Simulation summary

Compound  Space group  Functional  Calculated energy gap [eV]
MoRu2Cu  P4/mmm  mBEEF  0.00